When Re3B (space group Cmcm) (r2SCAN structure, axes a < c < b) is calculated with PBEsol, the mean Fermi velocity v$_{F}$ is 4.91 ×10⁵ m/s.
When La$_{7}$Pt$_{3}$ (space group P6$_{3}$mc) (geometry optimized at the r²SCAN level) is calculated with HSE06, the mean Fermi velocity v$_{F}$ is 2.49 ×10⁵ m/s.
We ran PBEsol on NiAs-type RhBi (geometry optimized at the r²SCAN level) (remark: the lattice has imaginary phonons at 295 K in one or more functionals) and found that its mean Fermi velocity v$_{F}$ is 7.21 ×10⁵ m/s.
When Zr2PdH2 (space group I4/mmm) (r2SCAN structure) is calculated with r2SCAN + SOC, the mean Fermi velocity v$_{F}$ is 4.47 ×10⁵ m/s.
When LaPtGa (space group Pnma) (structure optimized with r2SCAN, axes chosen so that c > a > b) is calculated with LAK, the mean Fermi velocity v$_{F}$ is 4.43 ×10⁵ m/s.
We ran r2SCAN + SOC on Hf$_{2}$CuSb$_{3}$ (space group P$\bar{4}$m2) (geometry optimized at the r²SCAN level) and found that its mean Fermi velocity v$_{F}$ is 5.50 ×10⁵ m/s.
When SrCu$_{2}$Ga (space group R$\bar{3}$m) (geometry optimized at the r²SCAN level) is calculated with HSE06, the mean Fermi velocity v$_{F}$ is 9.57 ×10⁵ m/s.
When Ca$_{3}$Pb (space group Pm$\bar{3}$m) (geometry optimized at the r²SCAN level) is calculated with LAK (remark: its Fermi surface is small, so slight doping could change this greatly; it has a gap, or nearly one, in some functional, so may be no metal; the lattice has imaginary phonons at 295 K in one or more functionals), the mean Fermi velocity v$_{F}$ is 2.77 ×10⁵ m/s.
When CaPtAs (space group I4$_{1}$md) (geometry optimized at the r²SCAN level) is calculated with HSE06, the mean Fermi velocity v$_{F}$ is 5.81 ×10⁵ m/s.
When Hf2Pt3 (space group I4/mmm) (r2SCAN structure) is calculated with r2SCAN + SOC (remark: the lattice has imaginary phonons at 295 K in one or more functionals), the mean Fermi velocity v$_{F}$ is 6.23 ×10⁵ m/s.
We ran HSE06 on CaRhSn$_{2}$ (space group Cmcm) (after r2SCAN structural relaxation, unit cell with a < c < b) and found that its mean Fermi velocity v$_{F}$ is 7.96 ×10⁵ m/s.
When KRh$_{2}$P$_{2}$ (space group I4/mmm) (geometry optimized at the r²SCAN level) is calculated with PBEsol, the mean Fermi velocity v$_{F}$ is 5.77 ×10⁵ m/s.
When LuPdGa$_{2}$ (space group Cmcm) (after r2SCAN structural relaxation, unit cell with a < c < b) is calculated with r2SCAN + SOC, the mean Fermi velocity v$_{F}$ is 6.84 ×10⁵ m/s.
We ran r2SCAN + SOC on Hg$_{3}$Tl (space group Pm$\bar{3}$m) (geometry optimized at the r²SCAN level) and found that its mean Fermi velocity v$_{F}$ is 12.6 ×10⁵ m/s.
When LiPt$_{7}$ (space group Fm$\bar{3}$m) (geometry optimized at the r²SCAN level) is calculated with HSE06, the mean Fermi velocity v$_{F}$ is 6.42 ×10⁵ m/s.
When NbS (space group P$\bar{6}$m2) (geometry optimized at the r²SCAN level) is calculated with LAK, the mean Fermi velocity v$_{F}$ is 6.21 ×10⁵ m/s.